First-principles data

We ran r2SCAN on OTe2Zn3 in Cmc21 and found that its electron band mass is 0.13 m_0.

When Ag2Pb2S3 in C2/m is calculated with PET-OMAD-S (machine-learned potential), the bulk modulus K is 35 GPa.

We ran BLYP on ordered Cs0.5Rb0.5CaSb in P4mm and found that its total (electronic + ionic) dielectric constant is 13.4.

We ran SCAN+rVV10 on CaF6Si in Fm-3m and found that its electron band mass is 0.63 m_0.

When B3V in C2/m is calculated with PBEsol, the bulk modulus K is 279 GPa.

When CsLiMnTe2 in I-4m2 is calculated with HSE06 (remark: not the ground state), the calculated Eg is 2.26 eV.

We ran revTPSS on CGaHfTa in P-3m1 (remark: doubtful: it includes the strain energy of another functional's geometry) and found that its E_form is -0.75 eV/atom.

When CdRu2Sc3 in P4/mmm is calculated with PBEsol, the lowest zone-center optical phonon frequency (negative if imaginary) is 80.03 cm^-1.

We ran PBEsol on K2LiSb in F-43m and found that its harmonic mean of the directional hole effective masses is 0.368 m_0, its c11 is 30.35 GPa, its c12 is 13.33 GPa and its c44 is -2.91 GPa.

When Mo2NiPt in Pmmm is calculated with TM, the E_form is -0.13 eV/atom.

We ran SOGGA11 on MgN4WZn2 in I-42m and found that its mean atomic volume is 12.5 Å³/atom.

We ran CHGNet 0.3.0 (machine-learned potential) on AgF6Mn in R-3 and found that its lowest zone-center optical phonon frequency (negative if imaginary) is 80.07 cm^-1.

We ran PET-OMat-S+D3(BJ) (machine-learned potential) on S3Zr in P21/m (+3% uniaxial strain along [010]) and found that its lowest zone-center optical phonon frequency (negative if imaginary) is 74.92 cm^-1.

We ran HSE06 on InLiO4Zn2 in I-42m and found that its mean atomic volume is 12.4 Å³/atom.

We ran GFN1-xTB (tight binding) on ordered Sn0.1Ge0.3Si0.6 in R3m (+2.4% biaxial strain in the (0001) plane) and found that its mean atomic volume is 24.4 Å³/atom.

When IrNaTe2 in P63/mmc is calculated with PBEsol, the bulk modulus K is 47 GPa.